Calculated properties

Task: estimate the r2SCAN+rVV10//rev-vdW-DF2 result for SiH on Rh(211) (remark: the same calculation in rev-vdW-DF2 missed its lab check; the slab's lower magnetic state isn't used).
Answer: formation energy relative to SiH4(g) and H2(g) -2.93 eV

Task: estimate the r²SCAN result for an O atom (of a hydroxyl; neighbours Ga at 1.93 Å (which has 5 O), In at 2.19 Å (6 O); H at 1.001 Å; 1.0 Å from the defect) at interstitial H (charge -1; as a hydroxyl; nearest metals Ga at 2.3 Å, In at 2.5 Å, In at 2.7 Å, In at 2.9 Å and Zn at 3.2 Å) in amorphous In-Ga-Zn oxide (In:Ga:Zn = 2:2:1) (remark: not checked against measurements; a learned potential made the glass; metals trap two of the electrons, and in HSE06 such forms are almost never as stable as charge +1; without the cell's charged background, about 0.2 eV higher per unit of positive charge; with the core hole its sign may differ).
Answer: O 1s BE shift (initial state only) vs. mean O BE of the defect-free film -0.09 eV and O 1s binding energy shift in the initial-state approximation, relative to the same atom without the defect 0.44 eV